Simulation summary

Task: estimate the AM05 result for O6RuSr2Zr (I4/m, tetragonal) (+2.4% uniaxial strain along [100]).
Answer: DOS within ~0.2 eV of E_F 0.284 states/eV per atom, spin polarisation in the vicinity of the Fermi level -77.79 % and largest single-site spin moment (m_max) 1.293 Bohr magnetons

Task: estimate the HSE06@PBE result for 6H-SiC (P63mc) (-0.5% uniaxial strain along [11-20]).
Answer: computed direct gap E_g,dir 4.134 eV
As measured, unstrained SiC (3C, F-43m) has a smallest direct gap of 6.0 eV (298 K).

Task: estimate the r²SCAN result for GeMoSi3Ti3 (Pm, monoclinic) (-3% uniaxial strain along [100]).
Answer: average volume per atom 14.5 Å³ per atom

Q: What does RPBE give for Al4As3P (Pmm2, orthorhombic) (+1.5% biaxial strain in the (001) plane)?
A: The computed VBM–CBM gap is 1.47 eV.